First-principles data

Compound  Theory  Remark  Result
a-Sn₀.₄₃Ga₀.₃₆In₀.₂₁O₁.₇₂  r2SCAN+rVV10  a learned potential made the glass  mean Born charge of Ga 3.03 e; mean Born charge of In 3.32 e; mean Born charge of O -2.06 e; mean Born charge of Sn 4.03 e
a-Si-C-N-H (25 at.% C, 19 at.% N and 10 at.% H, balance Si, density 2.580 g/cm³)  r2SCAN+rVV10  a learned potential made the glass; this method failed its lab check; its conductivities tend to be low  kAF (T = 100 K) 0.438 W m⁻¹ K⁻¹; kAF (T = 150 K) 0.681 W m⁻¹ K⁻¹; kAF (T = 200 K) 0.858 W m⁻¹ K⁻¹; kAF (T = 250 K) 0.983 W m⁻¹ K⁻¹; kAF (T = 400 K) 1.19 W m⁻¹ K⁻¹; kAF (T = 500 K) 1.26 W m⁻¹ K⁻¹